| Compound | Symmetry | System | Functional | Remark | Result |
|---|---|---|---|---|---|
| rock-salt MgO with 1 Be for Mg in 16 formula units | - | stress-free | HSE06 on r2SCAN+rVV10 geometries | not checked against measurements | total energy referenced to 0.937 NaCl-type MgO plus 0.063 wurtzite-type BeO 106.4 meV per formula unit |
| the gas-phase dissociative electron attachment e⁻ + GaMeCl2 → GaCl2⁻ + CH3 | - | - | PBE0-D3(BJ)//ωB97X-D3(BJ) | not checked against measurements | thermochemical threshold at 0 K 0.14 eV |
| 4H-SiC | P63mc | O on C's site next to a vacancy of C, 4H polytype, charge 0, on the C site with 4 Si at 1.89 Å and the C site with 4 Si at 1.88 to 1.90 Å, atom: O with 3 Si at 1.84 to 1.85 Å, part of the defect | r2SCAN ΔSCF | such values missed their lab check | O 1s core-level binding energy shift relative to substitutional O on the C site in charge state +2 -1.13 eV; initial-state component of the O 1s XPS chemical shift, referenced to oxygen substituting for carbon in the +2 charge state -1.59 eV; core-hole screening contribution to the O 1s binding-energy shift with respect to substitutional O_C with charge +2 0.46 eV |
| wurtzite Al$_{0.67}$Sc$_{0.33}$N containing 8.33 at.% gallium relative to total cations | - | (0001) film at +3% biaxial strain, one quasi-random Al28Sc16Ga4N48 cell | PBEsol | not checked against measurements | lattice parameter a 3.369 Å; cell parameter c 4.762 Å |
| the gas-phase dissociative ionization e⁻ + GaCl(AsH3) → Ga(AsH3)⁺ + Cl + 2 e⁻ | - | - | PBE0-D3(BJ)//ωB97X-D3(BJ) | not checked against measurements | thermochemical threshold at 0 K 10.08 eV |
| a-Ta$_2$O$_5$ with a surface OH coverage of 4.7 per nm² | - | tricarbonyl(trimethylenemethane)ruthenium adsorbed on a full inhibitor layer of bis(dimethylamino)dimethylsilane (bound by SiMe2(NMe2)2 + H* → SiC4H12N* + C2H7N; 3.1 per nm²), 1.27 nm² cell | r2SCAN+rVV10 | not checked against measurements; one patch of a glass that a learned potential made; the slab has a lower form | molecular adsorption energy (negative if bound) -0.44 eV |
| amorphous InGaZnO4 (cooled at 270 K/ps) | - | In atom (with a share of the trapped electrons; neighbours O at 2.16, 2.19 and 2.19 Å; nearest metal In at 2.85 Å; 2.6 Å from the defect) at interstitial H (charge -1; as a hydroxyl; nearest metals Ga at 2.2 Å, In at 2.6 Å, In at 2.6 Å, Zn at 2.9 Å and In at 3.4 Å) | r2SCAN | such values missed their lab check, which had only other elements; a learned potential made the glass; it may ionize in a larger cell; metals trap two of the electrons, and in HSE06 such forms are almost never as stable as charge +1 | ¹¹⁵In NQCC (C_Q) 261 MHz; η (EFG) 0.60 |
| gaseous InMe2(OSiH3) | - | name: dimethyl(siloxo)indium | ωB97M-V//ωB97X-D3(BJ) | - | weight of In-centered 5p orbitals in the relaxed anion's excess-electron orbital 44 %; weight of In-centered 5s orbitals in the relaxed anion's excess-electron orbital 24 %; weight of C-centered 2p orbitals in the relaxed anion's excess-electron orbital 12 %; weight of H-centered 1s orbitals in the relaxed anion's excess-electron orbital 4 %; added-electron orbital character not attributable to occupied free-atom shells (geometry-optimized anion) 8 %; r$_{rms}$ of the extra electron's orbital in the relaxed anion 2.2 Å |
| β-Ga$_2$O$_3$ | - | N on the O site, on the O site with 3 Ga neighbours at a mean 1.91 Å, net spin 0 μB at charge +3 and 1 μB at charge +2, in a metastable form at charge +3 | HSE06 + one-dimensional multiphonon theory | one charge is never the lowest (negative U); a lower electronic state was found; other routes probably dominate; such values missed their lab check badly, and real capture can be far faster | electron capture cross section by direct multiphonon emission at room temperature for the defect in charge state +3 2.4e-22 cm²; electron capture cross section by direct multiphonon emission at 150 K for the defect in charge state +3 1.4e-23 cm²; electron capture cross section by direct multiphonon emission at 450 K for the defect in charge state +3 3.8e-21 cm²; electron capture coefficient C$_n$ at room temperature by direct multiphonon capture, initial charge state +3 5.3e-15 cm³/s; E$_σ$ for electron capture near 300 K, initial charge state q = +3 0.16 eV |
| Cu | Fm-3m | Ge on Cu's site | RPBE | the same calculation in PBEsol missed its lab check | V$_{rel}$ 3.8 Å^3; formation energy sensitivity to equibiaxial tensile strain in the (111) plane, ∂E$_{form}$/∂ε -39 meV/%; ∂E$_{form}$/∂ε for [100] uniaxial loading with free lateral relaxation, tensile strain positive -6 meV/% |
| amorphous In-Zn-O with In:Zn = 1:3 | - | O atom (bonded to 1 In and 2 Zn; 3.56 Å from the defect) at interstitial H (charge -1; as H on metal; nearest metals Zn at 1.7 Å, Zn at 1.7 Å, Zn at 2.9 Å, In at 2.9 Å and Zn at 3.1 Å) | LAK on r2SCAN geometries | such values missed their lab check; a learned potential made the glass; usually not the lowest form at this charge | C_Q(¹⁷O) 3.40 MHz |
| wurtzite-type Al$_{0.83}$Sc$_{0.17}$N containing O at 6.25% of anion sites and charge-balancing cation vacancies at 2.08% of cation sites | - | stress-free, one quasi-random Al39Sc8N45O3 cell | HSE06 | - | longitudinal wave velocity along the c axis at constant electric displacement 9.67 km s⁻¹ |
| Ti$_2$N | P4$_2$/mnm, tetragonal | F at an interstitial site, under 1 bar each of HF and H2, if no compound forms | r2SCAN+rVV10 on rescaled r2SCAN geometries | not checked against measurements; beyond the dilute limit, so only a formal value | log10 of the fluorine solubility (atoms per host atom) at 100 °C -1.6 |
| Ti(0001) with adsorbed Cl$_2$ and no other surface species or termination layer | - | coverage 0.84 per nm², reacted: split into 2 × Cl (on Ti), 1 Cl-Cl bond opened | RPBE | the same calculation in r2SCAN+rVV10 missed its lab check; the slab's magnetism is unchecked | energy of reactive adsorption from the gas phase, negative for exothermic adsorption -6.57 eV |
| isolated neutral H–Cr atom pair | - | lowest electronic state found | scalar-relativistic r2SCAN | - | highest occupied one-electron energy level at an internuclear separation of 0.6 Å -3.06 eV; highest occupied one-electron energy level at an internuclear separation of 0.7 Å -3.29 eV; highest occupied one-electron energy level at an internuclear separation of 0.8 Å -3.52 eV; highest occupied one-electron energy level at an internuclear separation of 0.9 Å -3.72 eV; highest occupied one-electron energy level at an internuclear separation of 1 Å -3.91 eV; highest occupied one-electron energy level at an internuclear separation of 1.1 Å -4.08 eV |
| a free-standing (101) film of 5 cation layers cut from tetragonal (P42/nmc) ZrO2 | - | indexed on a 3.6 × 3.6 × 5.2 Å cell, with 1 HF taken up on each face per 45 Å² cell | one-shot HSE06 on r2SCAN+rVV10 orbitals and geometries | not checked against measurements; sensitive to the arrangement of H; the k-mesh can miss a band edge | E$_{vac}$ − E$_{CBM}$(bulk) averaged over both faces 2.75 eV |